β-BaFe2S4 (I4/m): calculated and measured properties

Lattice constant a
- calculated, GGA-PBE: 7.725 Å
- lab: 7.678 Å (β)

Lattice constant c
- calculated, GGA-PBE: 5.185 Å
- lab: 5.292 Å (β)